DFT results

FeNi7 [Fm-3m] was studied in r2SCAN+rVV10, where its density of states within about 0.2 eV of the Fermi level equals 0.851 states/eV per atom, its spin polarisation near the Fermi level equals -71.87 % and its largest spin moment on one atom equals 3.151 μB.
Ni3Si [Pm-3m] (+2% uniaxial strain along [110], other dimensions held) was studied in DFT-HSE06, where its density of states within about 0.2 eV of the Fermi level equals 0.344 states/eV per atom, its mean Fermi velocity equals 1.926 10⁵ m/s, its energy relative to the unstrained cell equals 4.782 meV/atom and its uniaxial stress, positive in tension equals 7.189 GPa.
MgWRh2 [P4/mmm] (+3% biaxial strain in the (100) plane) was studied in DFT-r2SCAN, where its density of states within about 0.2 eV of the Fermi level equals 0.629 states/eV per atom and its mean in-plane stress, positive in tension equals 8.785 GPa.
In1 Sb3 Se2 Te4 [R3m, #160] was studied in rVV10, where its density of states within about 0.2 eV of the Fermi level equals 0.036 states/eV per atom.